DFT results

With r2SCAN+SOC, we obtain for Cs2PtCl5F (space group #107) (remark: doubtful) a harmonic mean of the directional hole effective masses of 4.711 mₑ. With GLLB-SC, we obtain for SnSi2Ge3 (space group Imm2) a harmonic mean of the directional hole effective masses of 0.113 mₑ. Calculations on AlB2N3 (space group #119) with GGA-PBE (remark: doubtful) yield a harmonic mean of the directional hole effective masses of 0.799 mₑ. Calculations on a sheet of 3R-WS2 (space group R3m) (1 layer) with GGA-PBE (remark: doubtful) yield a harmonic mean of the directional hole effective masses of 0.404 mₑ. Calculations on BaCeO2F2 (space group #160) with r²SCAN (remark: doubtful) yield a harmonic mean of the directional hole effective masses of 8.617 mₑ. With GGA-PBE, we obtain for Cd8Se4Te3S (space group #160) (remark: doubtful: the gap is so narrow that the bands may be inverted) a harmonic mean of the directional hole effective masses of 0.120 mₑ. With GGA-PBEsol, we obtain for zinc-blende ZnSe (space group F-43m) a harmonic mean of the directional hole effective masses of 0.217 mₑ. Measurements on ZnSe (F-43m) find a hole mass of 0.6 m_e (zincblende, 300 K). With PBE+D3(BJ), we obtain for an isolated sheet of FeOCl-type zirconium nitride iodide (1-layer) a harmonic mean of the directional hole effective masses of 0.312 mₑ. Calculations on Be2ZnF6 (space group #21) with GLLB-SC (remark: doubtful) yield a harmonic mean of the directional hole effective masses of 3.908 mₑ. With GGA-PBEsol, we obtain for AlGaS3 (space group R3c) a harmonic mean of the directional hole effective masses of 0.599 mₑ, a Hill-averaged shear modulus GH of 45.90 GPa, a polycrystalline Young's modulus (Hill) of 119.6 GPa, a second-order elastic constant C11 of 173.5 GPa, a second-order elastic constant C12 of 78.48 GPa and a second-order elastic constant C13 of 59.35 GPa. With rev-vdW-DF2, we obtain for an isolated sheet of ordered WS1.5Se0.5 (space group #31) (1-layer) a harmonic mean of the directional hole effective masses of 0.444 mₑ. With GGA-PBEsol, we obtain for Cu4Zn2ZrGeS8 (space group #38) a harmonic mean of the directional hole effective masses of 0.429 mₑ and a Cu2ZnZrS4–Cu2ZnGeS4 mixing energy (I-42m endmembers as reference) of 4.965 meV per atom. With DFT-LDA, we obtain for an isolated sheet of ordered In0.5Ga0.5S (space group #160) (1-layer) a harmonic mean of the directional hole effective masses of 3.148 mₑ. With GGA-PBEsol, we obtain for Sc2GeSiO7 (space group #8) (remark: doubtful) a harmonic mean of the directional hole effective masses of 2.755 mₑ. Calculations on In2GaAl3Sb2As4 (space group Cm) with DFT-LDA yield a harmonic mean of the directional hole effective masses of 0.069 mₑ. Calculations on a sheet of WSSe (space group R3m) (3 layers) with GGA-PBE yield a harmonic mean of the directional hole effective masses of 0.851 mₑ. With PW91, we obtain for ScGaAl6N8 (space group #1) (remark: doubtful) a harmonic mean of the directional hole effective masses of 2.104 mₑ. Calculations on NaLiTaNbO6 (space group #146) with GGA-PBEsol yield a harmonic mean of the directional hole effective masses of 2.761 mₑ, a Hill-averaged shear modulus GH of 70.26 GPa, a polycrystalline Young's modulus (Hill) of 175.7 GPa, a second-order elastic constant C11 of 212.3 GPa, a second-order elastic constant C12 of 55.04 GPa and a second-order elastic constant C13 of 73.41 GPa. With AM05, we obtain for an isolated sheet of AlIn2GaSe4 a harmonic mean of the directional hole effective masses of 2.914 mₑ. Calculations on an isolated sheet of HfSSe (space group #12) (1-layer) with r2SCAN+rVV10 yield a harmonic mean of the directional hole effective masses of 0.225 mₑ. With BLYP+D3, we obtain for Cd6S5Te (space group #1) (remark: doubtful) a harmonic mean of the directional hole effective masses of 0.324 mₑ. With optB86b-vdW, we obtain for 1T-HfS2 (space group P-3m1) a harmonic mean of the directional hole effective masses of 0.630 mₑ. Calculations on a sheet of Ge4SSeTe2 (space group Pm) (2 layers) with DFT-LDA (remark: doubtful: the gap is so narrow that the bands may be inverted) yield a harmonic mean of the directional hole effective masses of 0.263 mₑ. Calculations on Sn2Ge2S3Te (space group #6) with rev-vdW-DF2 yield a harmonic mean of the directional hole effective masses of 0.923 mₑ. Calculations on GeSnSiN4 (space group #6) with GGA-PBEsol (remark: doubtful) yield a harmonic mean of the directional hole effective masses of 1.766 mₑ. With r²SCAN, we obtain for SnGeBi4Te8 (space group C2/m) (remark: doubtful) a harmonic mean of the directional hole effective masses of 0.378 mₑ. With GGA-PBEsol, we obtain for MgZnSnO4 (space group #74) (remark: doubtful) a harmonic mean of the directional hole effective masses of 2.170 mₑ. With GGA-PBE, we obtain for Cu2ZnZrS4 (space group #121) (remark: doubtful) a harmonic mean of the directional hole effective masses of 2.355 mₑ. With revPBE, we obtain for In2TaVO8 (space group Amm2) a harmonic mean of the directional hole effective masses of 2.508 mₑ, a largest normal-mode wavenumber at the simulation cell's Brillouin-zone center of 897.1 1/cm and an InVO4–InTaO4 mixing energy (Cmcm endmembers as reference) of 6.825 meV per atom. Calculations on a sheet of Ga4TeSeS2 with r²SCAN yield a harmonic mean of the directional hole effective masses of 0.215 mₑ. Calculations on InGa4Al3As8 (space group #6) with GGA-PBEsol yield a harmonic mean of the directional hole effective masses of 0.119 mₑ. With DFT-LDA, we obtain for K4Li2AsP (space group #38) a harmonic mean of the directional hole effective masses of 2.400 mₑ, a K2LiAs–K2LiP mixing energy (Cmcm endmembers as reference) of 0.417 meV per atom and a largest normal-mode wavenumber at the simulation cell's Brillouin-zone center of 531.4 1/cm.